First-principles data

monoclinic Sb4Te (P21/m, No. 11) was studied in rev-vdW-DF2, where its magnetic moment equals 0.0 μB/atom. Within DFT-r2SCAN, Tl8CaO5 (R-3m) is found to have a magnetic moment of 0.0 μB/atom. Within DFT-r2SCAN, tetragonal Ba5Nb2O9 (I4/mmm, No. 139) is found to have a magnetic moment of 0.0 μB/atom. Within DFT-PBEsol, rhombohedral Fe4Co3IrAl5Si3 (R3m, No. 160) is found to have a magnetic moment of 0.0 μB/atom. Within DFT-HSE06, orthorhombic Y2Pt2O7 (Imma, No. 74) is found to have a magnetic moment of 0.0 μB/atom. MgZnIn4Ge2N8 (Pc) was studied in r2SCANh, where its magnetic moment equals 0.0 μB/atom. orthorhombic TiTaB2 (Pmc21, No. 26) was studied in DFT-PBEsol, where its magnetic moment equals 0.0 μB/atom. Mg2CdZn2S5 (I-4m2) was studied in DFT-HSE06, where its magnetic moment equals 0.0 μB/atom.